Simulation summary

[r²SCAN] Na2AgAuSe2 (C2/m) (remark: without LO-TO splitting): maximum zone-center phonon frequency (no LO-TO splitting) = 238 1/cm
[r²SCAN] Mg7TiNbO6N3 (P3m1): crystal density = 4.33 g/cc, energy relative to competing phases = 37 meV atom⁻¹, energy of cohesion = 5.50 eV/atom, density of states at the Fermi level = 0.09 per eV per atom
[HSE] AcSb (Fm-3m) (remark: without spin-orbit coupling): computed band gap = 0.10 eV
[rev-vdW-DF2] LiMoOBr2F3 (P-1): computed band gap = 1.25 eV